Crystal; Symmetry; Method; Softest optical mode frequency at q = 0 (negative if unstable) [1/cm]
Na3Cu5O4; Cm; MACE-MPA-0 (machine-learned potential); 50.34
ordered Ga0.25Al0.75N; P-4m2; CHGNet 0.3.0 (machine-learned potential); 154.9